## Co4Mn4CN [P4/mmm, #123], P = 1.5 GPa
HSE03 results
calculated bandgap: 0.00 eV

## SnZrPb2O6 [P4mm, #99]
HSE06@PBE results
calculated bandgap: 3.47 eV

## SnCs2Br3I3 [Fmm2, #42], +2.4% (100) biaxial strain, out-of-plane dimension fixed
HSE06@PBE results
calculated bandgap: 1.44 eV
measured: unstrained SnCs2Br3I3 (cubic, Fm-3m): band gap = 1.43 eV

## Hg2STe [P-4m2, #115], at the lattice parameters of Cd2STe
GGA-PBEsol results
calculated bandgap: 0.00 eV

## SiGeO4 [Cmmm, #65], [001] axis strained by +3%, remaining dimensions unchanged
MS2 results
calculated bandgap: 2.54 eV

## SnCdSe2 [P3m1], on the lattice of PbCdSe2
HSE06 hybrid DFT results
calculated bandgap: 1.19 eV

## Ca2SrF6 [P-3m1, #164], -1.2% biaxial strain parallel to (0001)
GGA-PBEsol results
calculated bandgap: 7.07 eV

## HfNiSi4 [P2/c], on the lattice of TiNiSi4
PW91 results
calculated bandgap: 0.00 eV

## CSiO4 [F222, #22]
GGA-PBEsol results
calculated bandgap: 6.82 eV

## Ge3Si [P3m1], -1% uniaxial strain along [0001]
HSE06 hybrid DFT results
calculated bandgap: 0.54 eV

## SnAgNa2 [P63/mmc, #194], +2.25% [0001] uniaxial strain
GGA-PBE results
calculated bandgap: 0.00 eV

## Cd2SeTe [P3m1, #156], +2.25% (0001) biaxial strain, out-of-plane dimension fixed
GGA-PBE results
calculated bandgap: 0.18 eV